Computed values

| compound | space group | theory | computed Eg^dir [eV] | directionally averaged hole effective mass (harmonic mean) [mₑ] |
|---|---|---|---|---|
| Bi₃SbTe₆ | P2₁/m | HISS | 1.138 | 0.472 |